Q: What does r2SCAN meta-GGA give for the (211) LuCoB₄ surface (Pbam) (spin-unpolarized)?
A: The WF is 4.22 eV.

Task: estimate the r2SCAN+rVV10 result for the (110) surface of NbRhSn (F-43m).
Answer: WF 4.38 eV

Task: estimate the r2SCAN+rVV10 result for the (100) ScZr₂Si₂ surface (P4/mbm).
Answer: WF 3.63 eV

Task: estimate the r2SCAN meta-GGA result for the (401̄) Cr₃Ni₇ surface (C2/m).
Answer: WF 4.21 eV

Task: estimate the r2SCAN meta-GGA result for the (512̄) Er₃Zn₇Ga₄ surface (C2/m).
Answer: WF 4.17 eV

Q: What does r2SCAN meta-GGA give for the (011̄2) Ta₄V₉ surface (R3̄m)?
A: The WF is 3.86 eV.

Task: estimate the r2SCAN meta-GGA result for the (111) L12-ordered CuAu₃ surface.
Answer: WF 5.06 eV

Q: What does DFT (PBEsol) give for the (101̄4) BaCu₂Ga surface (R3̄m)?
A: The WF is 2.83 eV.

Q: What does r2SCAN meta-GGA give for the (110) Rh₃B surface (Pnma)?
A: The WF is 5.12 eV.

Q: What does r2SCAN meta-GGA give for the (210) surface of TaRhGa (Pnma)?
A: The WF is 4.39 eV.

Task: estimate the r2SCAN meta-GGA result for the (111) Ta₂NiSi₂ surface (C2/m) (spin-unpolarized).
Answer: WF 4.70 eV

Task: estimate the r2SCAN+rVV10 result for the (101̄3) Ge₂Te₃ surface (P3̄1m).
Answer: WF 4.88 eV

Task: estimate the r2SCAN meta-GGA result for the (120) surface of Ta2Ni5 (Ibam) (no spin).
Answer: WF 4.66 eV

Task: estimate the r2SCAN meta-GGA result for the (011̄8) Mn₂Pd₄InSn surface (R3̄m).
Answer: WF 4.44 eV

Q: What does r2SCAN meta-GGA give for the (211) cubic Laves phase MgCu₂ surface?
A: The WF is 4.05 eV.

Task: estimate the r2SCAN+rVV10 result for the (001) surface of Th5Ge4Se (Immm).
Answer: WF 2.72 eV

Task: estimate the RPBE result for the (111) CoNi₃Si₈ surface (Pm3̄m) (spin-unpolarized).
Answer: WF 4.64 eV

Q: What does r2SCAN meta-GGA give for the (212) Pd₁₃Si₂ surface (P1̄)?
A: The WF is 5.00 eV.

Task: estimate the r2SCAN meta-GGA result for the (210) TmYPd surface (Pnma).
Answer: WF 3.38 eV

Task: estimate the r2SCAN meta-GGA result for the (210) surface of NbRhSi (Pnma).
Answer: WF 4.63 eV

Q: What does r2SCAN meta-GGA give for the (310) surface of Fe8Pt (I4/mmm)?
A: The WF is 4.08 eV.

Task: estimate the r2SCAN meta-GGA result for the (150) Sc₂ZnN surface (Cmcm).
Answer: WF 3.13 eV

Task: estimate the r2SCAN meta-GGA result for the (100) Ti₂NbSi surface (P4₂/n).
Answer: WF 3.86 eV

Task: estimate the r2SCAN meta-GGA result for the (221) CrIr₃ surface (Pm3̄m).
Answer: WF 4.81 eV

Q: What does r2SCAN meta-GGA give for the (110) Co₁₆Si₁₅Bi surface (Fm3̄m)?
A: The WF is 4.66 eV.

Task: estimate the r2SCAN meta-GGA result for the (011̄5) CaSc₂O surface (R3̄m).
Answer: WF 3.14 eV

Q: What does r2SCAN meta-GGA give for the (112) CeAg₂Si₂ surface (I4/mmm)?
A: The WF is 4.11 eV.

Q: What does r2SCAN meta-GGA give for the (001) Mg₂PtGe₂ surface (C2/m)?
A: The WF is 4.37 eV.

Q: What does r2SCAN meta-GGA give for the (021) Ca₃Pt₂P₃ surface (Cmcm)?
A: The WF is 2.29 eV.

Q: What does DFT (PBEsol) give for the (110) Na₃Ir₄Ge₄ surface (I4̄3m)?
A: The WF is 3.42 eV.

Q: What does r2SCAN meta-GGA give for the (111) TiCoNi₂ surface (P4/mmm)?
A: The WF is 4.82 eV.

Q: What does RPBE give for the (001) surface of Pd6B (C2/c)?
A: The WF is 4.83 eV.